Computed values

| Compound | Space group | Functional | Remark | ⟨v_F⟩ [10⁵ m/s] |
|---|---|---|---|---|
| Mg2LiNi | P4/mmm | HISS | doubtful | 7.146 |